Calculated properties

At the r2SCAN on HSE06 geometries level, a substitutional Pt impurity at the Ti site in antiferrodistortive strontium titanium trioxide (charge -1, spin 1/2, about C1 symmetry, nucleus: Ti with 6 O at 1.81 to 2.06 Å, 3.94 Å from the atom with the most spin) (remark: some of the distortion may be the host's own) shows a net spin on the atom (in its Voronoi cell) of 0.060 electrons.

According to r2SCAN+rVV10, the band of the bend of NH bonded to Al and Hf (mixed with the antisymmetric Hf-N stretch of NH2 bonded to Hf; the lower in wavenumber of 2 such; one mode per cell) at the reacting site after the step N-H* + N-Hf(NH2)3* → (N)2Hf(NH2)2* + NH3 (earlier: HfCl4 binds at N-H and loses Cl as HCl, then NH3 replaces the grafted group's Cl with NH2, releasing HCl (three times)) on AlN(10-10) surface with each top-layer Al capped by one NH2 and each top-layer N by one H (simulation cell of 0.9 nm²) (remark: the product may have lower forms) has a harmonic wavenumber of 560 cm-1.

At the DFT-PBEsol level, polar orthorhombic (Pca21) ZrO2 with N on 3.12% of the anion sites and compensating vacancies on 1.56% of the O sites ((001) film at 0% biaxial strain, Zr32O61N2 cell, uniform polarization reversal with the polar and spacer layers swapping roles) (remark: the same calculation in r2SCAN+rVV10 missed its lab check; real films switch at far lower fields) shows an intrinsic coercive field from the path's steepest slope (forward) of 9.3 MV/cm and an intrinsic coercive field from the path's steepest slope (backward) of 5.0 MV/cm.

According to DFT-PBEsol, the band of the Mo-O stretch of OH bonded to Mo (mixed with the motion of the slab's own bonds; one mode per cell) at the reacting site after the step O-MoCl3(OH)* + H2O → O-MoCl2(OH)2* + HCl (earlier: MoCl5 binds at O-H and loses Cl as HCl, then H2O replaces the grafted group's Cl with OH, releasing HCl) on α-cristobalite SiO2(101) with 4.9 single silanols per nm² (1.6 nm² cell) (remark: not checked against measurements; the product may have lower forms; less sure, as it couples to atoms that were held) has an infrared intensity (per cell, field normal to the surface) of 0.1 km/mol.

At the PBEsol on r2SCAN geometries level, a substitutional Ag impurity at the Si site in RhSi (rhodium monosilicide) in Pnma (remark: not checked against measurements) shows a solution energy (against bulk Ag and bulk Si) of 3.48 eV.

According to transition-state theory on ωB97M-V//r2SCAN+rVV10, the reaction O-H* + WF6 → O-WF5* + HF (first ligand exchange) on β-phase Ga2O3(010) surface after hydroxylation, with areal densities of 5.8 nm⁻² for terminal OH and 5.8 nm⁻² for bridging OH (surface supercell of 1.37 nm²) (remark: r2SCAN+rVV10 missed its lab check on barriers; a higher saddle may lie on the way; a lower path may exist; a more strongly bound state lies off this path) has a log10 of the rate constant of crossing the barrier in s⁻¹ (from the adsorbed state, 100 °C) of 4.6, a log10 of the rate constant of crossing the barrier in s⁻¹ (from the adsorbed state, 200 °C) of 6.3, a log10 of the rate constant of crossing the barrier in s⁻¹ (from the adsorbed state, 300 °C) of 7.3 and a log10 of the rate constant of crossing the barrier in s⁻¹ (from the adsorbed state, 400 °C) of 8.1.

At the DFT-HSE06 level, the Si-Sn pair (Si_Hf–Sn_Hf) in baddeleyite-type hafnium(IV) oxide (charge +1, spin 1/2, about C1 symmetry, nucleus: Si with 4 O at 1.64 to 1.67 Å, part of the defect, 2.84 Å from the atom with the most spin) shows a net spin on the atom (in its Voronoi cell) of -0.006 electrons, a net s spin on the atom (in its PAW sphere) of -0.002 electrons and a net p spin on the atom (in its PAW sphere) of -0.004 electrons.

According to r2SCAN+rVV10, the etch step (*Si)2SiI2 + I(g) → (*Si)SiI3 + *Si• (I• breaking the Si-Si back bond; once the site has reacted with 1 HI) on Si(111) with one H on each top Si atom (cell area 1.15 nm²) (remark: its electronic state is in doubt) has a zero-point correction to the activation barrier (from the adsorbed state) of -0.02 eV.

According to HSE06 (partly with r2SCAN force constants) + T-matrix and Boltzmann transport, a substitutional Ag impurity at the In site in ZnInGaO4 (IGZO) in R3m (ordered host lattice, charge-neutral defect with 2 unpaired electron spins, N_defect = 1 x 10^20 cm^-3) (remark: the same calculation in r2SCAN missed its lab check; leaves out scattering by the defect's spin or reorientation; the change in the bonds probably reaches beyond the atoms calculated; the real, disordered material conducts heat much less well) has a lattice thermal conductivity at 300 K (perpendicular to c) of 26.5 W/(m K) and a lattice thermal conductivity at 300 K (along c) of 17.1 W/(m K).

According to transition-state theory on r2SCAN+rVV10, one H2 molecule in vitreous ZrSiO4 (at one cell's bottleneck, in a ring of 3 Zr, 3 Si and 6 O atoms, centred 1.27 Å from the nearest atom of the undisturbed glass, closest contact H to O 1.94 Å) (remark: not checked against measurements; a learned potential made the glass; bonds of the glass change; uncertain by an order of magnitude or more; a real film may be far more permeable) has a log10 of the permeability in mol/(m s Pa) (that cell's, dilute gas, 25 °C) of -37.4, a log10 of the permeability in mol/(m s Pa) (that cell's, dilute gas, 200 °C) of -28.3, a log10 of the permeability in mol/(m s Pa) (that cell's, dilute gas, 400 °C) of -23.7 and a log10 of the permeability in mol/(m s Pa) (that cell's, dilute gas, 900 °C) of -18.9.

At the optB88-vdW//rev-vdW-DF2 level, Si2H6/Si-terminated TaSi2(10-12) with an Cl precoverage of 9.2 nm⁻² (A = 1.53 nm²) (remark: the same calculation in rev-vdW-DF2 missed its lab check on clean surfaces; the surface itself rearranges; the layer rearranges into a lower form than its reference; it may split as it lands; an adsorbate has partly split; may include a further rebuilding of the surface; the layer is metastable; it binds differently on the clean surface) shows a change in adsorption energy from the clean surface (positive if weaker) of 0.78 eV.

According to binary-encounter-Bethe (BEB) theory on G0W0 levels//ωB97X-D3(BJ), gaseous CHFClI (name: chlorofluoroiodomethane) (remark: not checked against measurements) has an electron energy at the peak of the ionization cross section of 70 eV.